First-principles data

[Boltzmann equation in r2SCAN+rVV10] AgSbTe (C2/m): r2SCAN BTE mode-averaged phonon linewidth normalized by frequency at 300 K = 23.26 %